Calculated properties

tetragonal ordered AgIn0.5Ga0.5Te2 [I-4]
functional: PBE
remark: doubtful: it includes the strain energy of another functional's geometry
formation energy referenced to the I-42d phases of AgInTe2 and AgGaTe2: 1.304 meV/atom